First-principles data

GaNiHf (P6̄2m), uniaxial [0001] strain of +3%
functional: MACE-MPA-0 (machine-learned potential)
volume: 16 A^3/atom

ScGaY₄N₆ (C2/m)
functional: DFT-PBEsol
calculated bandgap: 0.5 eV

Al₄Pt₂V (R3̄m)
functional: vdW-DF2
remark: not the ground state
magnetic moment per atom: 0.0 μ_B/atom

Rh5Pt (P-62m)
functional: DFT-r2SCAN
K0: 278 GPa

Cr4Ru (I4/m), -2% biaxial strain in the (100) plane
functional: MACE-MPA-0 (machine-learned potential)
volume: 12 A^3/atom

Na₂CsP (R3̄m), lattice parameters set to CsNa₂As values
functional: DFT-PBEsol
calculated minimum direct band gap: 0.240 eV

SnHfTe₄ (P3̄m1), under 2 GPa
functional: HSE12
near-Fermi-level density of states (DOS, window half-width ≈ 0.4 eV): 0.147 states/eV per atom

Ga₂AlIn₅PAs₇ (Pm), -4.5% equibiaxial strain in (100), other strain components zero
functional: DFT (LDA)
calculated minimum direct band gap: 0.304 eV